Calculated properties

We ran DFT (r2SCAN) on Ni-site Cu at the [11̄0] symmetric tilt Σ3 (112) grain boundary in CsCl-type NiAl (Ni substitutional site, 1.3 Å off the boundary plane, 1 solute/0.80 nm²) (remark: not checked against measurements) and found that its segregation energy from a substitutional site in bulk NiAl (negative if bound) is -0.15 eV.